Calculated properties

formula; symmetry; method; remark; ΔE relative to the P4mm configuration [meV/atom]
LuScNb₂Si₂; Ima2, No. 46; HSE03; doubtful: it includes the strain energy of another functional's geometry; -2.541